Calculated properties

Li3AgU3Se8 [R-3m, #166]
functional: DFT-r2SCAN
magnitude of the spin contribution to the uranium magnetic moment in the presence of SOC: 1.89 Bohr magnetons

CaFe2NpO6 [P1]
functional: r2SCAN+U
magnitude of the spin contribution to the iron magnetic moment in the presence of SOC: 3.38 Bohr magnetons
magnitude of the spin contribution to the neptunium magnetic moment in the presence of SOC: 1.02 Bohr magnetons
total spin magnetic moment with spin-orbit coupling: 0.94 μB per formula unit

Pu2Pt2Sn [P4/mbm]
functional: DFT-r2SCAN
magnitude of the spin contribution to the plutonium magnetic moment in the presence of SOC: 4.45 Bohr magnetons

CuMgPtO4 [Imma]
functional: r2SCAN+U
magnitude of the spin contribution to the copper magnetic moment in the presence of SOC: 0.69 Bohr magnetons

Pt2GaCrO8 [Cmmm, #65]
functional: DFT-r2SCAN
magnitude of the spin contribution to the chromium magnetic moment in the presence of SOC: 1.68 Bohr magnetons
total spin magnetic moment with spin-orbit coupling: 1.23 μB per formula unit

Ca2HfMoO6 [P2_1/c, #14]
functional: r2SCAN+U
magnitude of the spin contribution to the molybdenum magnetic moment in the presence of SOC: 1.10 Bohr magnetons

Zr2CoPt9 [P4/mmm, #123]
functional: DFT-r2SCAN
magnitude of the spin contribution to the cobalt magnetic moment in the presence of SOC: 2.41 Bohr magnetons

K4Ce3ThSe8 [R-3m, #166]
functional: r2SCAN+rVV10
magnitude of the spin contribution to the cerium magnetic moment in the presence of SOC: 1.10 Bohr magnetons
total spin magnetic moment with spin-orbit coupling: 3.83 μB per formula unit

Cs3Am2Cl8 [P-1, #2]
functional: r2SCAN+rVV10
magnitude of the spin contribution to the americium magnetic moment in the presence of SOC: 5.96 Bohr magnetons
total spin magnetic moment with spin-orbit coupling: 12.70 μB per formula unit

K4IrO4 [C2/m, #12]
functional: DFT-r2SCAN
magnitude of the spin contribution to the iridium magnetic moment in the presence of SOC: 1.12 Bohr magnetons
magnitude of the spin contribution to the oxygen magnetic moment in the presence of SOC: 0.26 Bohr magnetons

CuHgCr4S8 [F-43m, #216]
functional: DFT-r2SCAN
magnitude of the spin contribution to the copper magnetic moment in the presence of SOC: 0.19 Bohr magnetons
magnitude of the spin contribution to the chromium magnetic moment in the presence of SOC: 2.74 Bohr magnetons
total spin magnetic moment with spin-orbit coupling: 11.07 μB per formula unit

Ce2Y2CI5 [C2/m, #12]
functional: r2SCAN+rVV10
magnitude of the spin contribution to the cerium magnetic moment in the presence of SOC: 0.94 Bohr magnetons

TaVSn [Cmcm, #63]
functional: DFT-r2SCAN
magnitude of the spin contribution to the vanadium magnetic moment in the presence of SOC: 1.80 Bohr magnetons

Mg14MnSn [Amm2, #38]
functional: DFT-r2SCAN
magnitude of the spin contribution to the manganese magnetic moment in the presence of SOC: 4.26 Bohr magnetons

Ba2MnPtO6 [P-3m1, #164]
functional: r2SCAN+U
magnitude of the spin contribution to the manganese magnetic moment in the presence of SOC: 2.59 Bohr magnetons

MgHfCoRh [P4mm, #99]
functional: DFT-r2SCAN
magnitude of the spin contribution to the cobalt magnetic moment in the presence of SOC: 1.11 Bohr magnetons

Tl2AgPu3O12 [R-3m, #166]
functional: r2SCAN+U
magnitude of the spin contribution to the plutonium magnetic moment in the presence of SOC: 1.01 Bohr magnetons
total spin magnetic moment with spin-orbit coupling: 0.97 μB per formula unit

HfV2Ni9 [P4/mmm, #123]
functional: DFT-r2SCAN
magnitude of the spin contribution to the vanadium magnetic moment in the presence of SOC: 1.15 Bohr magnetons

K5PuO6 [C2/m, #12]
functional: r2SCAN+U
magnitude of the spin contribution to the plutonium magnetic moment in the presence of SOC: 1.18 Bohr magnetons
total spin magnetic moment with spin-orbit coupling: 0.97 μB per formula unit

FePt7Cu4 [C2/m, #12]
functional: DFT-r2SCAN
magnitude of the spin contribution to the iron magnetic moment in the presence of SOC: 3.48 Bohr magnetons
total spin magnetic moment with spin-orbit coupling: 4.70 μB per formula unit

FeNi2AuN [P4/mmm, #123]
functional: DFT-r2SCAN
magnitude of the spin contribution to the iron magnetic moment in the presence of SOC: 2.74 Bohr magnetons

FeCoPt2 [I4/mmm, #139]
functional: DFT-r2SCAN
magnitude of the spin contribution to the iron magnetic moment in the presence of SOC: 3.37 Bohr magnetons
magnitude of the spin contribution to the cobalt magnetic moment in the presence of SOC: 2.12 Bohr magnetons
magnitude of the spin contribution to the platinum magnetic moment in the presence of SOC: 0.38 Bohr magnetons
total spin magnetic moment with spin-orbit coupling: 5.97 μB per formula unit

NbMnCoIr [Pmmm, #47]
functional: DFT-r2SCAN
magnitude of the spin contribution to the manganese magnetic moment in the presence of SOC: 3.77 Bohr magnetons
magnitude of the spin contribution to the cobalt magnetic moment in the presence of SOC: 1.71 Bohr magnetons
magnitude of the spin contribution to the iridium magnetic moment in the presence of SOC: 0.37 Bohr magnetons
total spin magnetic moment with spin-orbit coupling: 5.70 μB per formula unit

KPuMo2O8 [P-3m1, #164]
functional: r2SCAN+U
magnitude of the spin contribution to the plutonium magnetic moment in the presence of SOC: 4.22 Bohr magnetons
total spin magnetic moment with spin-orbit coupling: 4.86 μB per formula unit